First-principles data

Q: What does r2SCAN give for a neutral Pt-on-Ru antisite defect (PtRu) (next to 3 Rh and 9 Ru) in trigonal Pt2 Rh1 Ru3 (space group P3m1, no. 156) (supercell of 54 atoms)?
A: The density of states within about 0.4 eV of the Fermi level is 1.042 states/eV per atom.

Q: What does HISS give for hexagonal N4 Nb1 Ta2 Zr1 (space group P-6m2, no. 187)?
A: The density of states within about 0.4 eV of the Fermi level is 0.191 states/eV per atom.